First-principles data

HSE06 gives IrTlP2S7 (C2) a calculated smallest valence-to-conduction band separation at the same k-point of 2.81 eV, a bandgap calculated with spin–orbit coupling (SOC) of 2.40 eV and a calculated min. direct gap (incl. SOC) of 2.62 eV.
r2SCAN predicts that Cs3TeO3F3 (R3) has a me* (∥ ab) of 0.73 m_0 and an electron effective mass along c of 0.70 m_0.
r2SCAN predicts that Sn2GaBa3O9 (P-3m1) has a magnetic polarization J of 0.057 T and a DOS spin polarization at EF of -94 %.
r2SCAN gives CdC7H2O6·3H2O (P1) a calculated smallest valence-to-conduction band separation at the same k-point of 3.31 eV.